Computed values

Compound & System & Functional & Remark & Result \\
\hline
unsupported 6-cation-layer (001) slab cleaved from ferroelectric o-Hf0.5Zr0.5O2 (Pca21) & polar axis: c, cation order: alternating Hf/Zr planes, HCl uptake per face: 2 per 26 Å² cell, face labels: by as-cut polarization & r²SCAN+rVV10 & not checked against measurements; the film left that phase as it relaxed, and what it became depends on the search & mean cation Bader charge in cation layer 1 (counted from the polarization's positive face) 2.62 e; mean cation Bader charge in cation layer 2 (counted from the polarization's positive face) 2.67 e; mean cation Bader charge in cation layer 3 (counted from the polarization's positive face) 2.67 e; mean cation Bader charge in cation layer 4 (counted from the polarization's positive face) 2.67 e; mean cation Bader charge in cation layer 5 (counted from the polarization's positive face) 2.67 e; mean cation Bader charge in cation layer 6 (counted from the polarization's positive face) 2.62 e \\
a free-standing (011) film of 8 cation layers cut from polar orthorhombic (Pca21) ZrO2 & polar axis c, with 2 × (OH⁻ added on the positive face and H⁺ added on the negative face) per 38 Å² cell & r²SCAN+rVV10 & not checked against measurements & mean cation Bader charge in cation layer 1 (counted from the polarization's positive face) 2.62 e; mean cation Bader charge in cation layer 2 (counted from the polarization's positive face) 2.68 e; mean cation Bader charge in cation layer 3 (counted from the polarization's positive face) 2.67 e; mean cation Bader charge in cation layer 4 (counted from the polarization's positive face) 2.68 e; mean cation Bader charge in cation layer 5 (counted from the polarization's positive face) 2.68 e; mean cation Bader charge in cation layer 6 (counted from the polarization's positive face) 2.67 e \\
m-HfO2 (-111) slab in vacuum (P21/c, 5 cation layers) & bare slab subjected to a biaxial strain of -3% & r²SCAN+rVV10 & not checked against measurements & mean cation Bader charge in cation layer 1 (counted from the surface, mean of both faces) 2.62 e; mean cation Bader charge in cation layer 2 (counted from the surface, mean of both faces) 2.64 e; mean cation Bader charge in cation layer 3 (counted from the surface, mean of both faces) 2.64 e \\